compound & symmetry & functional & offset of the lowest direct gap above the band gap computed with DD-r²SCANH [eV] \\
\hline
CuZn2GaS4 & I-4 & DD-r2SCANH with spin-orbit coupling & 0.00 \\
In₅Te₆Cl₃ & Pm, #6 & DD-r2SCANH with spin-orbit coupling & 0.00 \\
LiCa₂C₃H & P4/mbm, #127 & DD-r2SCANH & 0.39 \\
LiIn₂SbO₆ & Pmn2₁, #31 & DD-r2SCANH with spin-orbit coupling & 0.06 \\